Calculated properties

Formula & System & Method & Remark & Saddle-point energy with respect to the gaseous reactant [eV] \\
\hline
the reaction Ru(acac)3* → Ru(acac)2* + acac* on Ru(10-15) precovered with 4.1 CH3 per nm² & 1.69 nm² cell, acac: acetylacetonate & r²SCAN+rVV10//rev-vdW-DF2 & the same calculation in rev-vdW-DF2 missed its lab check on clean surfaces' barriers; any barrier to entering the layer is left out & -3.66 \\